Computed values

orthorhombic WRu6Al5 intermetallic [Cmmm, #65] was studied in r²SCAN, where its enthalpy of formation equals -0.69 eV atom⁻¹.
Ga4SiO8 [C2/m] was studied in r²SCAN, where its average volume per atom equals 10.4 Å^3/atom.
Within r²SCAN, the double perovskite Ca2CrWO6(010) surface is found to have an E_surf of 1.13 J m-2.
Within r²SCAN, monoclinic Ge5 Te6 [C2, #5] is found to have an average volume per atom of 31.3 Å^3/atom.
Within r²SCAN, hydrogen in an interstitial position in tetragonal ScNiGa5 intermetallic [P4/mmm, #123] is found to have an interstitial hydrogen binding energy of -0.82 eV, a lattice volume expansion due to a single hydrogen interstitial of 2.8 Å³ and a M_tot(host cell + one H atom) − M_tot(host cell) of 0.00 Bohr magnetons.
Within r2SCAN+U+rVV10, orthorhombic Mn1 Mo1 O6 Te1 [P2_12_12, #18] is found to have a magnetic moment of 0.00 μB/atom.
orthorhombic calcium scandium sulfide CaSc2S4 [Pnma, #62] was studied in r²SCAN (remark: no self-trapped carrier was found), where its STH binding energy equals 0.00 eV.
Mg4Al [C2/m] was studied in r2SCAN+rVV10, where its crystallographic density Dx equals 1.97 g cm⁻³, its energy relative to competing phases equals 35 meV atom⁻¹, its cohesion energy equals 2.17 eV atom⁻¹ and its DOS at the Fermi level equals 0.38 per eV per atom.
Within the study of a defect (r2SCAN+rVV10, against HSE06's band edges), a bismuth substitutional on sulfur in cinnabar (mercuric sulfide) is found to have an energy of formation of the defect with the Fermi energy at the gap centre, in the growth limit that favours it of 1.63 eV.
Within r2SCAN+rVV10, CuPt-type InGaP2 is found to have an enthalpy of formation of -0.39 eV atom⁻¹.
Within r²SCAN, the triclinic Ca16 Ge15 Hf1 O48(011) surface [P-1, #2] is found to have an E_surf of 1.31 J m-2.
Nitrogen in an interstitial position in orthorhombic UAl4 (uranium tetraaluminide) [Imma, #74] was studied in r²SCAN, where its interstitial nitrogen binding energy equals 1.08 eV, its lattice volume expansion due to a single nitrogen interstitial equals 5.1 Å³ and its M_tot(host cell + one N atom) − M_tot(host cell) equals 0.08 Bohr magnetons.
Within r2SCAN+U+rVV10, alpha-CuV2O6 [P-1] is found to have a calculated electronic band gap of 1.91 eV.
rhombohedral silver tantalum oxide Ag2Ta4O11 [R-3c, #167] was studied in HSE06 (remark: without LO-TO splitting), where its ω_max(Γ) equals 894 1/cm.
Within r2SCAN+rVV10, tetragonal strontium bismuth iodide Sr8Bi5I [I-4, #82] is found to have a magnetic moment of 0.00 μB/atom.
A (010) slab of orthorhombic Y2Cu3 intermetallic [Cmce, #64] was studied in r²SCAN, where its r2SCAN molecular adsorption energy of CH4 equals -0.16 eV.